| formula | symmetry | system | method | remark | result |
|---|---|---|---|---|---|
| Ge3 Si11 | No. 160 | ε = +1% along [0001], all other strain components zero | SevenNet-l3i5 (machine-learned potential) | - | strain energy 0.991 meV atom⁻¹; uniaxial stress (+ tensile, − compressive) 1.487 GPa |
| Fe2CoPtNi8 | Amm2 | -3.6% uniaxial strain along [001], other dimensions held | EAM (force field) | - | strain energy 15.66 meV atom⁻¹; uniaxial stress (+ tensile, − compressive) -13.26 GPa |
| Al2 N1 P1 | No. 160 | biaxial ε$_{∥}$ = +2.4%, (0001) plane | TPSS | - | strain energy 12.27 meV atom⁻¹; average of the two in-plane principal stresses (tension taken as positive) 5.235 GPa |
| C | - | sheet, -1.5% biaxial strain in its plane | DFT (LDA) | - | strain energy 16.38 meV atom⁻¹; average in-plane stress (tensile positive) -6.972 N/m |
| Al1 As2 Ga2 P1 | No. 156 | biaxial ε$_{∥}$ = -0.75%, (11-20) plane | GFN1-xTB (tight binding) | - | strain energy 0.887 meV atom⁻¹; average of the two in-plane principal stresses (tension taken as positive) -0.895 GPa |
| potassium lithium tantalum oxide KLiTa$_{2}$O$_{6}$ | No. 25 | uniaxial [010] strain of -1.6% | DFT-PBE | - | strain energy 3.362 meV atom⁻¹; uniaxial stress (+ tensile, − compressive) -4.984 GPa |
| Al4 As3 P1 | No. 38 | strained +1.8% in shear between [001] and [010] | r2SCAN+rVV10 | - | strain energy 1.341 meV atom⁻¹; shear stress component 1.082 GPa |
| tantalum aluminum carbide Ta$_{2}$Al$_{3}$C$_{4}$ | No. 194 | biaxial ε$_{∥}$ = -1%, (11-20) plane | MACE-MPA-0 (machine-learned potential) | - | strain energy 2.889 meV atom⁻¹; average of the two in-plane principal stresses (tension taken as positive) -4.154 GPa |
| MnFe$_{2}$ intermetallic | No. 69 | biaxial ε$_{∥}$ = -3%, (001) plane | DFT-PBEsol | doubtful | strain energy 32.35 meV atom⁻¹ |
| Al1 As4 In6 Sb3 | No. 44 | biaxial ε$_{∥}$ = +1%, (001) plane | PBE+D3(BJ) | - | strain energy 1.219 meV atom⁻¹; average of the two in-plane principal stresses (tension taken as positive) 0.639 GPa |
| hafnium zirconium oxide HfZr$_{3}$O$_{8}$ | No. 25 | biaxial ε$_{∥}$ = +1.6%, (100) plane | PET-MAD-S 1.6+D3(BJ) (machine-learned potential) | - | strain energy 5.281 meV atom⁻¹; average of the two in-plane principal stresses (tension taken as positive) 4.544 GPa |
| rhenium molybdenum oxide Re$_{2}$MoO$_{9}$ | No. 123 | biaxial ε$_{∥}$ = -1.2%, (001) plane | PET-MAD-S 1.6 (machine-learned potential) | - | strain energy 8.094 meV atom⁻¹; average of the two in-plane principal stresses (tension taken as positive) -8.434 GPa |
| As1 Ca3 Sb1 | No. 25 | biaxial ε$_{∥}$ = +1%, (001) plane | vdW-DF-cx | - | strain energy 1.479 meV atom⁻¹; average of the two in-plane principal stresses (tension taken as positive) 0.658 GPa |
| WO3 | Pm-3m | -1.5% uniaxial strain along [110] | DFT-PBEsol | - | strain energy 2.323 meV atom⁻¹; uniaxial stress (+ tensile, − compressive) -3.460 GPa |
| S1 Se5 W3 | - | sheet, strained +0.5% along both in-plane axes | GFN1-xTB (tight binding) | - | strain energy 0.572 meV atom⁻¹; average in-plane stress (tensile positive) 0.600 N/m |
| tetragonal zirconium dioxide | - | biaxial ε$_{∥}$ = -0.8%, (001) plane | rigid-ion Morse (force field) | doubtful | strain energy 3.377 meV atom⁻¹; average of the two in-plane principal stresses (tension taken as positive) -6.210 GPa |
| delta′-dititanium nitride | - | biaxial ε$_{∥}$ = +3%, (001) plane | GFN1-xTB (tight binding) | - | strain energy 11.73 meV atom⁻¹; average of the two in-plane principal stresses (tension taken as positive) 4.736 GPa |
| Ge2 Si1 | No. 156 | ε = +2% along [11-20], all other strain components zero | DFT-PBEsol | - | strain energy 3.930 meV atom⁻¹; uniaxial stress (+ tensile, − compressive) 2.888 GPa |
| titanium molybdenum germanide TiMoGe$_{2}$ | No. 187 | +2.4% (0001) biaxial strain, out-of-plane dimension fixed | SevenNet-l3i5 (machine-learned potential) | - | strain energy 12.82 meV atom⁻¹; average of the two in-plane principal stresses (tension taken as positive) 4.878 GPa |
| hafnium niobium tungsten carbide HfNb$_{3}$WC$_{5}$ | No. 160 | biaxial ε$_{∥}$ = +1%, (0001) plane | MACE-MPA-0 (machine-learned potential) | - | strain energy 3.588 meV atom⁻¹; average of the two in-plane principal stresses (tension taken as positive) 4.996 GPa |
| zinc metasilicate | No. 12 | uniaxial [010] strain of +2% | DFT-PBE | - | strain energy 3.230 meV atom⁻¹; uniaxial stress (+ tensile, − compressive) 5.185 GPa |
| Pb3 Se2 Sn2 Te3 | No. 107 | uniaxial [110] strain of -1.5% | DFT-PBE | - | strain energy 2.534 meV atom⁻¹; uniaxial stress (+ tensile, − compressive) -1.678 GPa |
| HfSnGe2O8 | Cmm2 | +0.75% biaxial strain in the (001) plane | DFT-PBEsol | - | strain energy 1.105 meV atom⁻¹; average of the two in-plane principal stresses (tension taken as positive) 2.514 GPa |
| VHfTaC3 | P-3m1 | +1.6% uniaxial strain along [0001] | PET-OMat-S (machine-learned potential) | - | strain energy 3.358 meV atom⁻¹; uniaxial stress (+ tensile, − compressive) 6.276 GPa |
| InGaN2 | P-4m2 | -3% biaxial strain in the (001) plane | SevenNet-0 (machine-learned potential) | - | strain energy 14.05 meV atom⁻¹; average of the two in-plane principal stresses (tension taken as positive) -5.532 GPa |
| N2 P1 V6 | No. 162 | strained +6.75% in shear between [11-20] and [1-100] | MACE-MPA-0 (machine-learned potential) | - | strain energy 9.381 meV atom⁻¹; shear stress component 3.745 GPa |
| B1 Ga1 O2 S1 | No. 46 | strained +1.2% in shear between [010] and [001] | PET-MAD-S 1.6 (machine-learned potential) | - | strain energy 0.182 meV atom⁻¹; shear stress component 0.315 GPa |
| As2 Sb2 Zn4 Zr1 | No. 123 | biaxial ε$_{∥}$ = +3%, (001) plane | DFT (r2SCAN) | doubtful | strain energy 12.39 meV atom⁻¹ |
| scandium indium aluminum nitride Sc$_{2}$InAlN$_{4}$ | No. 123 | uniaxial [001] strain of -1.5% | DFT-PBEsol | - | strain energy 2.351 meV atom⁻¹; uniaxial stress (+ tensile, − compressive) -4.535 GPa |
| Ge2 Hf1 Si2 Ti3 | No. 6 | ε = +2% along [100], all other strain components zero | PET-OMAD-S (machine-learned potential) | - | strain energy 5.157 meV atom⁻¹; uniaxial stress (+ tensile, − compressive) 5.122 GPa |
| SnSi2 | I4/mmm | -2.25% biaxial strain in the (110) plane, other dimensions held | GFN1-xTB (tight binding) | - | strain energy 16.97 meV atom⁻¹; average of the two in-plane principal stresses (tension taken as positive) -8.220 GPa |
| Fe$_{2}$CoPt$_{3}$Ni$_{2}$ intermetallic | No. 25 | strained +6.75% in shear between [001] and [010] | EAM (force field) | - | strain energy 15.35 meV atom⁻¹; shear stress component 6.034 GPa |